First-principles data

[DFT-r2SCAN] SiN2 (Pa-3), Ru substituting for Si, 6.25% Ru: net spin moment of the cell = 2 μB
[revTPSS] monoclinic ZnCdW2Se8 (#3) (remark: doubtful: it includes the strain energy of another functional's geometry): formation energy = -0.14 eV/atom
[DFT-HSE06] tetragonal Sc3ZnAl2 (#123), (1 1 0) surface, film thickness 9.3 Å: density of states within about 0.2 eV of the Fermi level = 0.467 states/eV per atom
[r2SCAN+rVV10] rhombohedral Ca3MoO6 (#148), point defect Ta_Mo (site 2 of 2), 1 out of 4: substitution energy = -1.21 eV
[PET-MAD-S 1.6 (machine-learned potential)] orthorhombic Mg6Pd2AlGa (#25) (remark: doubtful: the cell and its end members may not have kept one structure): energy of mixing from Mg3PdGa and Mg3PdAl in the Pmmn structure = 1.526 meV/atom
[TM] rhombohedral Ga5N2As2Sb (#160), (11-20) surface, film thickness 7.4 Å: ionization energy = 4.91 eV
[DFT-HSE06] orthorhombic Mg2Y2Cu (#72), (1 0 0) surface, film thickness 12.7 Å: work function = 2.83 eV
[sX-LDA] rhombohedral Sr3V2O8 (#166), point defect Sn_V, 25% Sn-doped (remark: doubtful: the cell's symmetry or starting geometry may have kept it from a lower structure): calculated gap between filled and empty levels = 0.000 eV, largest spin moment on one atom = 0.409 μB
[DFT-PBEsol] trigonal Ru5Co3 (#156), (11-20) surface, film thickness 4.0 Å: density of states within about 0.2 eV of the Fermi level = 1.320 states/eV per atom, spin polarisation near the Fermi level = -4.38 %, largest spin moment on one atom = 1.799 μB
[DFT-HSE06] triclinic Sc2Hf2N3 (#2), point defect V_Hf⁰, 28-atom supercell: density of states within about 0.4 eV of the Fermi level = 0.257 states/eV per atom
[PET-OMat-S (machine-learned potential)] trigonal ScTlGeCl6 (#149): shear modulus (Hill average) = 5.51 GPa, Young's modulus (Hill average) = 14.86 GPa, elastic constant C11 = 32.38 GPa, elastic constant C12 = 20.96 GPa, elastic constant C13 = 11.17 GPa, elastic constant C33 = 14.55 GPa
[sX-LDA] monoclinic MgCd2HgTe4 (#6), point defect Mg_i⁰, 32-atom supercell: calculated widest gap near the Fermi level = 0.925 eV, calculated gap between filled and empty levels = 0.925 eV
[DFT-HSE06] rhombohedral Mg2ScAu4Al (#166): density of states within about 0.4 eV of the Fermi level = 0.304 states/eV per atom
[OFR2] monoclinic CdHg6Te7 (#8), point defect I_Te (site 2 of 7), 1 out of 21 (remark: doubtful: it includes the strain energy of another functional's geometry): substitution energy = -0.09 eV
[DFT-r2SCAN] tetragonal SrMgHfPt2 (#119): lattice constant a = 4.375 Å, lattice constant c = 11.74 Å, density = 10.06 g/cm³, mean distance to the nearest neighbour = 2.828 Å, shortest distance between two atoms = 2.688 Å
[DFT-r2SCAN] tetragonal Fe6CoGe (#123), point defect Al_Co, 1 out of 4: lattice constant a = 4.067 Å, lattice constant c = 5.763 Å, mean distance from the doped site to its 8 nearest neighbours = 2.524 Å, change in volume per atom = 0.446 %